Calculated properties

- MgScGaO₄ (space group Imma, no. 74): r²SCAN single-crystal elastic constant C44 114 GPa, single-crystal elastic constant C55 108 GPa, single-crystal elastic constant C66 75.3 GPa
- Sc₂RhGe (space group P2₁/m, no. 11): r²SCAN single-crystal elastic constant C44 64.0 GPa, single-crystal elastic constant C55 30.5 GPa, single-crystal elastic constant C66 69.5 GPa, single-crystal elastic constant C15 11.6 GPa, single-crystal elastic constant C25 6.3 GPa, single-crystal elastic constant C35 -10.8 GPa
- BaCuO₂ (space group P3₁21, no. 152): r²SCAN single-crystal elastic constant C11 123 GPa, single-crystal elastic constant C12 71.4 GPa, single-crystal elastic constant C13 68.3 GPa, single-crystal elastic constant C33 129 GPa, single-crystal elastic constant C44 27.6 GPa, single-crystal elastic constant C14 -6.4 GPa
- In₂SnSe₅ (space group P1, no. 1): r²SCAN+rVV10 single-crystal elastic constant C44 11.6 GPa, single-crystal elastic constant C55 13.6 GPa, single-crystal elastic constant C66 11.0 GPa, single-crystal elastic constant C14 -5.4 GPa, single-crystal elastic constant C15 7.3 GPa, single-crystal elastic constant C16 0.7 GPa
- BiNb₂O₆ (space group C2/m, no. 12): r²SCAN single-crystal elastic constant C44 46.5 GPa, single-crystal elastic constant C55 78.1 GPa, single-crystal elastic constant C66 34.7 GPa, single-crystal elastic constant C15 22.4 GPa, single-crystal elastic constant C25 0.5 GPa, single-crystal elastic constant C35 -3.6 GPa
- NdCuW₂O₈ (space group P-1, no. 2): r²SCAN single-crystal elastic constant C44 52.4 GPa, single-crystal elastic constant C55 51.8 GPa, single-crystal elastic constant C66 44.3 GPa, single-crystal elastic constant C14 9.6 GPa, single-crystal elastic constant C15 21.1 GPa, single-crystal elastic constant C16 -2.9 GPa
- GaTi₂V₂S₈ (space group Imm2, no. 44): r²SCAN single-crystal elastic constant C44 45.7 GPa, single-crystal elastic constant C55 45.4 GPa, single-crystal elastic constant C66 33.2 GPa
- Y₂HfTaN₄ (space group P2/m, no. 10): r²SCAN single-crystal elastic constant C44 180 GPa, single-crystal elastic constant C55 181 GPa, single-crystal elastic constant C66 158 GPa, single-crystal elastic constant C15 -28.2 GPa, single-crystal elastic constant C25 30.4 GPa, single-crystal elastic constant C35 0.0 GPa
- B2 PbTe: r²SCAN+rVV10 single-crystal elastic constant C11 66.5 GPa, single-crystal elastic constant C12 36.5 GPa, single-crystal elastic constant C44 11.6 GPa
- C₃H₁₂BN (space group P2₁/c, no. 14): r²SCAN+rVV10 single-crystal elastic constant C11 18.5 GPa, single-crystal elastic constant C12 4.0 GPa, single-crystal elastic constant C13 4.9 GPa, single-crystal elastic constant C22 18.6 GPa, single-crystal elastic constant C23 7.2 GPa, single-crystal elastic constant C33 15.6 GPa
- Rh6CuAl5 (space group Cmmm): r²SCAN single-crystal elastic constant C11 371 GPa, single-crystal elastic constant C12 122 GPa, single-crystal elastic constant C13 151 GPa, single-crystal elastic constant C22 373 GPa, single-crystal elastic constant C23 148 GPa, single-crystal elastic constant C33 344 GPa
- Na₂PdF₄ (space group P2₁/c, no. 14): r²SCAN single-crystal elastic constant C11 57.7 GPa, single-crystal elastic constant C12 39.2 GPa, single-crystal elastic constant C13 29.8 GPa, single-crystal elastic constant C22 108 GPa, single-crystal elastic constant C23 32.0 GPa, single-crystal elastic constant C33 59.1 GPa
- Sc₄RuZnGa₂ (space group R-3m, no. 166): r²SCAN single-crystal elastic constant C11 184 GPa, single-crystal elastic constant C12 70.5 GPa, single-crystal elastic constant C13 47.2 GPa, single-crystal elastic constant C33 214 GPa, single-crystal elastic constant C44 41.8 GPa, single-crystal elastic constant C14 -20.7 GPa
- C₅H₈ClN₃ (space group C2/m, no. 12): r²SCAN+rVV10 single-crystal elastic constant C44 4.2 GPa, single-crystal elastic constant C55 7.2 GPa, single-crystal elastic constant C66 3.1 GPa, single-crystal elastic constant C15 4.1 GPa, single-crystal elastic constant C25 1.7 GPa, single-crystal elastic constant C35 -1.8 GPa
- MgGaRhO₄ (space group P4₁22, no. 91): r²SCAN single-crystal elastic constant C11 310 GPa, single-crystal elastic constant C12 141 GPa, single-crystal elastic constant C13 150 GPa, single-crystal elastic constant C33 307 GPa, single-crystal elastic constant C44 89.4 GPa, single-crystal elastic constant C66 76.6 GPa
- ScAm₆O₁₂ (space group R-3, no. 148): r²SCAN single-crystal elastic constant C15 4.8 GPa
- Y₃MgRuIr₂Zn₂ (space group Amm2, no. 38): r²SCAN single-crystal elastic constant C11 144 GPa, single-crystal elastic constant C12 98.6 GPa, single-crystal elastic constant C13 92.2 GPa, single-crystal elastic constant C22 157 GPa, single-crystal elastic constant C23 72.1 GPa, single-crystal elastic constant C33 158 GPa
- RhF₃ (space group Pnma, no. 62): r²SCAN single-crystal elastic constant C44 17.6 GPa, single-crystal elastic constant C55 95.7 GPa, single-crystal elastic constant C66 10.2 GPa
- La₅PtGe₂ (space group Pbam, no. 55): r²SCAN single-crystal elastic constant C11 72.5 GPa, single-crystal elastic constant C12 29.5 GPa, single-crystal elastic constant C13 49.4 GPa, single-crystal elastic constant C22 85.3 GPa, single-crystal elastic constant C23 41.0 GPa, single-crystal elastic constant C33 106 GPa
- Zr₃Ir (space group I-42m, no. 121): r²SCAN single-crystal elastic constant C11 163 GPa, single-crystal elastic constant C12 137 GPa, single-crystal elastic constant C13 92.9 GPa, single-crystal elastic constant C33 171 GPa, single-crystal elastic constant C44 39.1 GPa, single-crystal elastic constant C66 17.8 GPa
- SrPdCuSi₂ (space group I-4m2, no. 119): r²SCAN single-crystal elastic constant C11 171 GPa, single-crystal elastic constant C12 49.5 GPa, single-crystal elastic constant C13 72.4 GPa, single-crystal elastic constant C33 154 GPa, single-crystal elastic constant C44 61.2 GPa, single-crystal elastic constant C66 41.7 GPa
- CrXeF₆ (space group P2₁/c, no. 14): r²SCAN+U+rVV10 single-crystal elastic constant C44 2.8 GPa, single-crystal elastic constant C55 7.8 GPa, single-crystal elastic constant C66 10.4 GPa, single-crystal elastic constant C15 -0.4 GPa, single-crystal elastic constant C25 1.5 GPa, single-crystal elastic constant C35 1.2 GPa
- MnNiPdPt (space group Pmmm): r²SCAN single-crystal elastic constant C11 245 GPa, single-crystal elastic constant C12 158 GPa, single-crystal elastic constant C13 157 GPa, single-crystal elastic constant C22 247 GPa, single-crystal elastic constant C23 134 GPa, single-crystal elastic constant C33 260 GPa
- V₆Mo₅Pd (space group Immm, no. 71): r²SCAN single-crystal elastic constant C11 348 GPa, single-crystal elastic constant C12 144 GPa, single-crystal elastic constant C13 205 GPa, single-crystal elastic constant C22 413 GPa, single-crystal elastic constant C23 143 GPa, single-crystal elastic constant C33 353 GPa
- Ti4AgZn5 (space group P4/mmm): r²SCAN single-crystal elastic constant C11 197 GPa, single-crystal elastic constant C12 55.9 GPa, single-crystal elastic constant C13 88.8 GPa, single-crystal elastic constant C33 163 GPa, single-crystal elastic constant C44 92.6 GPa, single-crystal elastic constant C66 38.8 GPa
- Nb₂Se₉ (space group P-1, no. 2): r²SCAN+rVV10 single-crystal elastic constant C45 4.3 GPa, single-crystal elastic constant C46 3.9 GPa, single-crystal elastic constant C56 6.8 GPa
- Ca2Ti2O5Se2 (space group C2/m): r²SCAN single-crystal elastic constant C46 -2.2 GPa
- Pb₃Bi₂Te₂Se₄ (space group R-3m, no. 166): r²SCAN+rVV10 single-crystal elastic constant C11 80.6 GPa, single-crystal elastic constant C12 22.0 GPa, single-crystal elastic constant C13 25.0 GPa, single-crystal elastic constant C33 45.3 GPa, single-crystal elastic constant C44 25.3 GPa, single-crystal elastic constant C14 -12.3 GPa
- Ag₃Ni₃PtO₈ (space group C2/m, no. 12): r²SCAN+U single-crystal elastic constant C11 192 GPa, single-crystal elastic constant C12 76.5 GPa, single-crystal elastic constant C13 66.5 GPa, single-crystal elastic constant C22 186 GPa, single-crystal elastic constant C23 79.4 GPa, single-crystal elastic constant C33 286 GPa
- Y₆As₅S (space group C2/m, no. 12): r²SCAN single-crystal elastic constant C44 72.0 GPa, single-crystal elastic constant C55 71.5 GPa, single-crystal elastic constant C66 58.8 GPa, single-crystal elastic constant C15 -17.4 GPa, single-crystal elastic constant C25 18.1 GPa, single-crystal elastic constant C35 0.5 GPa
- ordered Ba₁.₅Ca₀.₅Sn (space group Ibam, no. 72): r²SCAN single-crystal elastic constant C11 23.0 GPa, single-crystal elastic constant C12 18.2 GPa, single-crystal elastic constant C13 7.8 GPa, single-crystal elastic constant C22 43.1 GPa, single-crystal elastic constant C23 18.1 GPa, single-crystal elastic constant C33 39.3 GPa
- Mo5B2P (space group I4/mcm): r²SCAN single-crystal elastic constant C11 489 GPa, single-crystal elastic constant C12 181 GPa, single-crystal elastic constant C13 226 GPa, single-crystal elastic constant C33 381 GPa, single-crystal elastic constant C44 143 GPa, single-crystal elastic constant C66 141 GPa